At the harmonic transition-state theory on optB88-vdW//rev-vdW-DF2 level, the reaction SiOC(CH3)(CHC(CH3)(O))* → acac* + Si* on Ru(10-15) (acac: acetylacetonate) (remark: the same calculation in rev-vdW-DF2 missed its lab check on barriers) shows a base-10 logarithm of the forward reaction rate constant in s⁻¹ at 200 °C of 7.1, a base-10 logarithm of the forward reaction rate constant in s⁻¹ at 300 °C of 8.2, a base-10 logarithm of the forward reaction rate constant in s⁻¹ at 400 °C of 9.0 and a log10 of the reverse reaction rate per site in s⁻¹ at unit coverages and 300 °C of 5.4.
At the harmonic transition-state theory on RPBE//rev-vdW-DF2 level, SiN(CH3)2(ads) → N(CH3)2(ads) + Si(ads) on the Mo(110) surface shows a base-10 logarithm of the forward reaction rate constant in s⁻¹ at 200 °C of 1.9, a base-10 logarithm of the forward reaction rate constant in s⁻¹ at 300 °C of 3.7, a base-10 logarithm of the forward reaction rate constant in s⁻¹ at 400 °C of 4.9 and a log10 of the reverse reaction rate per site in s⁻¹ at unit coverages and 300 °C of 6.4.